Computed values

GeSb₂Se₂Te₂ in Cm, Bi_Te center (next to 3 Ge and 3 Sb), substituted fraction x = 1/12 by HSE → calculated largest energy gap near the Fermi level 0.207 eV, calculated highest occupied to lowest unoccupied eigenvalue gap 0.000 eV
SrCaTi₂O₆ in I-42m, neutral V_Ti center, 40 atoms/cell by LDA → total spin moment per cell 3.99 μB, maximum site-projected spin moment 0.424 μB
BaRh₆Si₄ in P-6m2, Pb_Si center (9-fold site), substituted fraction x = 1/12 by GGA-PBEsol → substitutional energy 3.8 eV
(110)-oriented B2 potassium fluoride surface, d_slab = 11.2 Å by r²SCAN → surface energy per unit area 0.4 J/m2
Sr2Sb2O7 in Imma, N substituting for O (site 2 of 3), 1 in 28 by r²SCAN → calculated largest energy gap near the Fermi level 1.372 eV, calculated highest occupied to lowest unoccupied eigenvalue gap 1.372 eV [measured: undoped Sr2Sb2O7 (Imma): band gap 3.86 eV]
Cu3Nb2O8 in P-1 by SevenNet-0 (machine-learned potential) (remark: not the ground state) → G_VRH 34.28 GPa, Young's modulus (Voigt–Reuss–Hill average) 88.79 GPa, Poisson's ratio (Hill) 0.295, longitudinal wave velocity of the polycrystalline aggregate 4.730 km/s, polycrystalline transverse sound velocity 2.550 km/s, elastic Debye temperature θ_D 367.9 K
InSiS₃, neutral Si_In center in a sheet, 30 atoms/cell by LAK (remark: doubtful) → conduction band minimum below the vacuum level 4.5 eV
(010)-oriented SrAgCrTe₃ surface in P2₁/m, d_slab = 8.4 Å by GGA-PBEsol → maximum site-projected spin moment 3.136 μB
AgIn₅ in P4/mmm by HSE → calculated energy band gap 0.0 eV
(100)-oriented PtNi₂ surface in C2/m, d_slab = 7.7 Å by HSE (remark: doubtful: the cells may be in different spin or electronic states, so their differences needn't come from the stated change) → WF 4.3 eV
CrPt₅ in P-62m by GGA-PBEsol → electronic DOS in a window of about ±0.4 eV centered on the Fermi energy 1.320 states/eV per atom, spin polarization near the Fermi level 43.47 %, maximum site-projected spin moment 2.312 μB
Hf6FeAs2 in P-62m by PET-OMat-S (machine-learned potential) → formation energy -0.6 eV atom⁻¹